Computed values

CdAlInO4 in Imma
functional: DFT-HSE06
mean distance from Al to its 6 nearest neighbours: 1.960 Å

HfRuRhIn in F-43m
functional: r2SCAN+SOC
density of states within about 0.4 eV of the Fermi level: 0.175 states/eV per atom

Zr2Ti4NbN7 in Immm
functional: PBEsol+DMFT
largest lasting moment of a d shell in the paramagnet: 0.106 μB
largest instantaneous moment of a d shell: 1.594 μB

Cu3InSe4 in I-42m, (100)-oriented surface, 11.2 Å thin film
functional: DFT-HSE06
work function: 5.3 eV

Cs3PSe2S in Cm
functional: rSCAN
computed band gap: 2.4 eV

6H-Ba3CaRu2O9
functional: DFT-HSE06
remark: not the ground state
formation energy: -2.1 eV/atom

Y2Pt6P in C2/m
functional: HSEsol
bulk modulus: 195 GPa

half-Heusler ScNiBi in F-43m, (110)-oriented surface, 4.4 Å thin film
functional: DFT-r2SCAN
mean distance to the nearest neighbour: 2.448 Å
distance between the film's outermost nuclei: 2.711 Å
shortest distance between two atoms: 2.313 Å

Ba4Bi2S in C2/m
functional: PBE0
computed widest gap near the Fermi level: 1.432 eV
computed gap between filled and empty levels: 1.432 eV

Cu3Si in Pm-3m, (111) surface, 6.2 Å film
functional: DFT-PBEsol
surface energy: 1.3 J/m2

Ti2NbVPt12 in I4/mmm
functional: MACE-MPA-0 (machine-learned potential)
bulk modulus: 250 GPa

CsAgSnCl6 in P312, neutral Cu interstitial (Cu_i), cell size N_atoms = 27
functional: DFT-PBEsol
net spin moment of the cell: 1 μB
largest spin moment on one atom: 0.206 μB

BaPtAuAs2 in P4/nmm, neutral N interstitial (N_i), cell size N_atoms = 30
functional: DFT-HSE06
density of states within about 0.4 eV of the Fermi level: 0.279 states/eV per atom

KLaTi2O6 in P4/mmm, N-for-O substitution (N_O) (site 3 of 3), 16.7% N doping
functional: DFT (LDA)
net spin moment of the cell: 1 μB
largest spin moment on one atom: 0.249 μB

Ag2CuAl2 in R3m, (11-20) surface, 4.3 Å film
functional: HISS
remark: doubtful
density of states within about 0.2 eV of the Fermi level: 0.402 states/eV per atom

GdRuSi in P4/nmm, (100) surface, 6.3 Å film
functional: DFT-r2SCAN
work function: 3.6 eV